DFT results

## V8GaC4 (space group P-1), neutral C vacancy (site 2 of 2), 26-atom cell
r²SCAN+D3(BJ)-ATM results
DOS within ~0.4 eV of EF: 0.736 states/eV per atom

## Ba₂Pd₆AuB (space group R3̄m, No. 166)
HISS results
DOS within ~0.4 eV of EF: 0.189 states/eV per atom

## Sr₄MoO₆ (space group R3̄c, No. 167), substitutional potassium on the strontium site (6-fold site), substitution level 1/16
GGA-PBEsol results
DOS within ~0.4 eV of EF: 0.329 states/eV per atom
near-EF spin polarization: 76.09 %
total magnetic moment per cell: 7 μ_B
maximum atom-resolved spin moment: 1.043 μ_B

## PdNi₃Ga₃Al (space group R3, No. 146), neutral antisite palladium on the aluminum sublattice, supercell of 32 atoms
r²SCAN+rVV10 results
DOS within ~0.4 eV of EF: 0.432 states/eV per atom

## Pt4Mg5Ga (space group C2/m)
HSE results
DOS within ~0.4 eV of EF: 0.354 states/eV per atom
Pt₂Mg₃–Pt₂Ga₃ mixing energy (P3̄m1 endmembers as reference): -9.354 meV/atom

## GaAl₂N₂As (space group P1, No. 1), neutral copper interstitial defect, supercell of 24 atoms
GGA-PBEsol results
DOS within ~0.4 eV of EF: 0.128 states/eV per atom

## Zn₄Al₃ (space group P6₃/m, No. 176)
HSE results
DOS within ~0.4 eV of EF: 0.316 states/eV per atom

## InBi₂ (space group P6/mmm, No. 191)
r²SCAN+rVV10 results
remark: doubtful
DOS within ~0.4 eV of EF: 0.520 states/eV per atom

## BaNb₆AgO₉ (space group I2₁2₁2₁, No. 24), far configuration
optPBE-vdW results
DOS within ~0.4 eV of EF: 0.356 states/eV per atom

## ordered Sn₀.₅Ge₃.₅C (space group I4̄m2, No. 119), neutral antisite germanium on the carbon sublattice, supercell of 50 atoms
HSE results
DOS within ~0.4 eV of EF: 0.143 states/eV per atom

## TaSn₃S₄Se₄ (space group P2/m, No. 10), neutral vacancy on the sulfur sublattice (next to 3 Sn), supercell of 24 atoms
r²SCAN+D3(BJ) results
DOS within ~0.4 eV of EF: 0.272 states/eV per atom

## Ti₂PdN (space group R3̄m, No. 166), neutral vacancy on the nitrogen sublattice, supercell of 28 atoms
HSE results
remark: doubtful: the average over energy may be far from the value at the Fermi level itself, and can even change the other way
DOS within ~0.4 eV of EF: 0.528 states/eV per atom